First-principles data

With PBEsol on HSE06 bands + SOC, we obtain for gallium indium phosphide (GaInP2) [P3m1] (remark: doubtful) a basal-plane μ_p at 300 K of 201.1 cm²/(V s). Experimentally, Ga0.5In0.5P (alloy, F-43m) has a hole mobility of 40 cm²/(V s) (1e+18 carriers per cm³, 300 K, p-type, Zn-doped).
Calculations on Zn2STe [R3m] with PBEsol on HSE06 bands + SOC yield a basal-plane μ_p at 300 K of 255.3 cm²/(V s), a c-axis hole mobility at 300 K of 38.83 cm²/(V s), a hole mobility parallel to the applied stress at 300 K of 38.83 cm²/(V s) and a 300 K mobility of holes averaged over directions perpendicular to the stress of 255.3 cm²/(V s).
Calculations on zinc silicon nitride [R-3m] with PBEsol on HSE06 bands + SOC (remark: doubtful) yield a basal-plane μ_p at 300 K of 43.15 cm²/(V s), a c-axis hole mobility at 300 K of 87.58 cm²/(V s), a mean mobility of holes parallel to the strained plane at 300 K of 65.36 cm²/(V s) and a hole mobility perpendicular to the strained plane at 300 K of 43.15 cm²/(V s).
Calculations on scandium aluminum nitride (Sc2AlN3) [I4/mmm] with PBEsol on HSE06 bands + SOC yield a basal-plane μ_p at 300 K of 298.9 cm²/(V s), a c-axis hole mobility at 300 K of 174.2 cm²/(V s), a hole mobility parallel to the applied stress at 300 K of 174.2 cm²/(V s) and a 300 K mobility of holes averaged over directions perpendicular to the stress of 298.9 cm²/(V s).